DFT results

crystal	symmetry	system	method	remark	result
rhombohedral CdHg3Se4	R3m	at 0.5 GPa	r2SCAN	-	lattice constant a 4.353 Å; lattice constant c 42.56 Å; density 7.349 g/cm³; mean distance to the nearest neighbour 2.661 Å; mean distance from the Se site to its 4 nearest neighbours 2.664 Å
triclinic Mg5HgS2Se2Te2	P1	-	PBEsol	without LO-TO splitting	highest zone-center phonon 338 cm⁻¹
hexagonal Ti4ZnAlN2	P-6m2	-	r2SCAN	-	phonon-limited resistivity at 300 K 44.3 μΩ cm
tetragonal ZrPd	P4/nmm	-	EAM (force field)	doubtful: it relaxed to a cell whose proportions differ from the given one's by over 8%	shear modulus (Hill average) 27.48 GPa; Young's modulus (Hill average) 77.44 GPa; elastic constant C11 147.0 GPa; elastic constant C12 135.4 GPa; elastic constant C13 139.3 GPa; elastic constant C33 159.6 GPa
rhombohedral Zr2ZnN	R-3m	-	PBEsol	-	formation energy -1.07 eV per atom
Mg4Se3O5	R3	-	PBEsol	-	mean electronic relative permittivity 6.445; long-wavelength refractive index (mean over directions) 2.539
trigonal Sn3S5Te	P3m1	-	rVV10	-	formation energy -0.39 eV per atom
monoclinic Au2InAlS2Se2	C2	-	PBEsol	-	volume 23.8 Å³ per atom